GaInS2, 2D sheet, constrained to the InGaSe2 lattice; PBE0@PBE; calculated direct gap Eg,dir 2.647 eV
GeLi4O10SiTi2 [P-4m2]; GGA-PBEsol; unit-cell parameter a 6.517 Å; lattice constant c 4.409 Å; calculated density 3.406 g/cm^3; ⟨dNN⟩ 1.776 Å; shortest Li–neighbor distance in the first coordination shell 2.040 Å; d_max from Li to its first coordination shell 2.044 Å
BC2V [R3m]; MACE-MPA-0 (machine-learned potential) (remark: without LO-TO splitting); highest-frequency Γ mode without LO–TO splitting 624 1/cm
CoCu3 [Cmmm]; GGA-PBE (remark: doubtful: it includes the strain energy of another functional's geometry); E_f 0.13 eV atom⁻¹
titanium dioxide (TiO2) [P6222], biaxially strained by +2% in the (10-10) plane, cell otherwise fixed; GGA-PBE; wavenumber of the lowest-lying optical phonon at the Brillouin zone centre (negative if imaginary) 81.85 1/cm; average electronic part of the relative permittivity 3.685; direction-averaged n(0) 1.920; vs observed: unstrained TiO2 (phase not stated): refractive index = 2.71 (polymorph); unstrained TiO2 (rutile, P42/mnm): electronic permittivity = 7.37 (weighted mean over directions)
TiNbVSi6 [P2]; DFT-LDA; mean density of states in a window of roughly ±0.2 eV centred on EF 0.306 states/eV per atom
CuTe, sheet, +1.5% biaxial strain in its plane; r2SCAN meta-GGA; workfunction 4.64 eV
ScYAl2O6 [P-3m1]; GGA-PBEsol; cell volume per atom 11.0 A^3/atom
wurtzite LiF [P63mc]; GLLB-SC; calculated electronic band gap 13.58 eV; vs observed: LiF (rock salt, Fm-3m): band gap = 13.7 eV (mostly low-temperature values)
PtRh2Ni3Al6 [Pmm2]; AM05; cell volume per atom 12.7 A^3/atom
scandium tantalate (ScTaO4) [P-4m2]; GGA-PBE; wavenumber of the lowest-lying optical phonon at the Brillouin zone centre (negative if imaginary) -134.9 1/cm; average electronic part of the relative permittivity 6.030; direction-averaged n(0) 2.456; optical birefringence (extraordinary minus ordinary) -0.295
Ga5InP3Sb3 [Cm]; GGA-PBEsol; calculated density 5.118 g/cm^3; ⟨dNN⟩ 2.447 Å; unit-cell parameter a 15.39 Å; lattice parameter b 4.125 Å; lattice constant c 9.789 Å; β angle of the conventional unit cell 105.7 deg
MoS2Te2W [P-6m2], +1.5% (0001) biaxial strain; MACE-MPA-0+D3(BJ) (machine-learned potential); E_strain 4.936 meV per atom; average in-plane stress (tensile positive) 2.490 GPa
CdF2, sheet, +2% biaxial strain in its plane; HSE06 hybrid DFT; electron affinity 4.34 eV
nickel niobate (NiNb2O6) [P-1]; vdW-DF-C09 (remark: doubtful: it includes the strain energy of another functional's geometry); E_f -2.36 eV atom⁻¹
AlCoTa [Cmmm]; EAM (force field) (remark: doubtful: it relaxed to a cell whose proportions differ from the given one's by over 8%); cell volume per atom 14.8 A^3/atom